Computed values

HSE06 gives WMoO6 (space group P-43m) an enthalpy of formation of -2.0 eV/atom.
r²SCAN predicts that Th2SnO5 (space group P4/nmm, no. 129) has an enthalpy of formation of -3.5 eV/atom.